{"compound": "gas-phase reaction YCl3(C2H4) → YCl3 + C2H4", "method": "CCSD(T)//PBE0-D3(BJ)", "remark": "not checked against measurements", "bond dissociation enthalpy at 298 K [kJ/mol]": 77.6}
{"compound": "amorphous In-Ga oxide (In:Ga = 1:1)", "system": "In atom (bonded to 5 O at 2.07 to 2.31 Å), defect-free, quenched sample 3", "method": "r²SCAN", "remark": "such values missed their lab check, which had only other elements; a learned potential made the glass; the sign means little, as η is near 1", "quadrupole coupling C_Q of ¹¹⁵In [MHz]": 318, "field-gradient asymmetry η": 0.94}
{"compound": "low-density a-InGaZnO4 (ρ = 5.53 g/cm³)", "system": "O atom (neighbours Ga at 1.86 Å (which has 4 O), Zn at 1.98 Å (2 O), Zn at 2.01 Å (5 O), In at 2.30 Å (5 O); 3.09 Å from the defect) at an O vacancy (charge +1; the missing O was bonded to 2 In, 1 Ga and 1 Zn; nearest metals Zn at 1.7 Å, Ga at 1.9 Å, In at 2.3 Å, In at 2.7 Å and Zn at 3.8 Å)", "method": "LAK on r2SCAN geometries", "remark": "a learned potential made the glass; this form is never the stable one in HSE06", "net s spin on the atom (in its PAW sphere) [electrons]": 0.004, "net p spin on the atom (in its PAW sphere) [electrons]": 0.059}
{"compound": "perovskite phase of BaSnO3", "system": "(001) film at +3% biaxial strain, space group Fmmm, pseudocubic axes a ≤ b, single domain at 0 K and fixed strain", "method": "r2SCAN+rVV10 with PBEsol's Born charges and ε∞", "remark": "not checked against measurements; its symmetry isn't settled", "permittivity between fields of ±1 MV/cm (normal to the film)": 17.1, "polarization induced by 1 MV/cm (normal to the film) [μC/cm²]": 1.42, "energy density stored at 1 MV/cm (normal to the film) [J/cm³]": 0.72}